Simulation summary

Task: estimate the SevenNet-0 (machine-learned potential) result for tetragonal ScZnGa₅ (space group P4/mmm, no. 123).
Answer: bulk elastic modulus 58 GPa

Task: estimate the PBEsol result for monoclinic Sr₂ThLi₂Se₅ (space group C2/m, no. 12).
Answer: bulk elastic modulus 44 GPa

Task: estimate the PET-MAD-S 1.6 (machine-learned potential) result for orthorhombic K₂PbBi₂ (space group Ibam, no. 72).
Answer: bulk elastic modulus 13 GPa

Task: estimate the PBEsol result for tetragonal Ga₂AlP₂N (space group I-4m2, no. 119).
Answer: bulk elastic modulus 105 GPa

Q: What does HSE03+SOC give for cubic MgPtAs (space group F-43m, no. 216)?
A: The bulk elastic modulus is 110 GPa.

Q: What does PBEsol give for Nb11Ni (space group Immm)?
A: The bulk elastic modulus is 184 GPa.

Q: What does MACE-MPA-0 (machine-learned potential) give for trigonal TaHfInC (space group P-3m1, no. 164)?
A: The bulk elastic modulus is 163 GPa.

Task: estimate the HSE06 result for cubic MgGdCu₂ (space group Fm-3m, no. 225).
Answer: bulk elastic modulus 65 GPa

Task: estimate the PBEsol result for Al5P2As3 (space group I-4m2).
Answer: bulk elastic modulus 78 GPa

Q: What does PBEsol give for InGa6N7 (space group R3m)?
A: The bulk elastic modulus is 177 GPa.

Q: What does PBEsol give for cubic Pt₄Si₃Ge₅ (space group P-43m, no. 215)?
A: The bulk elastic modulus is 142 GPa.

Q: What does PBEsol give for Mg2NiAg (space group Fm-3m)?
A: The bulk elastic modulus is 84 GPa.

Q: What does PBEsol give for tetragonal LuZrTaO₆ (space group P4₂nm, no. 102)?
A: The bulk elastic modulus is 205 GPa.

Task: estimate the PBEsol result for orthorhombic SrPdZn₂In (space group Imm2, no. 44).
Answer: bulk elastic modulus 62 GPa

Task: estimate the HSE06 result for cubic Cu₃PTe₄ (space group P-43m, no. 215).
Answer: bulk elastic modulus 55 GPa

Q: What does PET-OMat-S (machine-learned potential) give for orthorhombic Mo₂AlRh (space group Cmmm, no. 65)?
A: The bulk elastic modulus is 214 GPa.

Task: estimate the PBEsol result for monoclinic Na₂AcLuSe₄ (space group P2/m, no. 10).
Answer: bulk elastic modulus 37 GPa

Q: What does PET-MAD-S 1.6 (machine-learned potential) give for orthorhombic CaHN (space group Pnma, no. 62)?
A: The bulk elastic modulus is 58 GPa.

Q: What does PET-MAD-S 1.6 (machine-learned potential) give for orthorhombic In₅NP₄ (space group Imm2, no. 44)?
A: The bulk elastic modulus is 74 GPa.

Q: What does PBEsol give for tetragonal YHf₂N₃ (space group I4/mmm, no. 139)?
A: The bulk elastic modulus is 242 GPa.

Q: What does PET-MAD-S 1.6+D3(BJ) (machine-learned potential) give for trigonal Ba₃Al₂MoO₉ (space group P-3m1, no. 164)?
A: The bulk elastic modulus is 151 GPa.

Task: estimate the PBEsol result for cubic V₂MoMn (space group F-43m, no. 216).
Answer: bulk elastic modulus 249 GPa

Q: What does PBEsol give for monoclinic Ba₂MgIn₃ (space group Cm, no. 8)?
A: The bulk elastic modulus is 33 GPa.

Task: estimate the HSE06+D3(BJ) result for Hf3PtSe8 (space group P-3m1).
Answer: bulk elastic modulus 48 GPa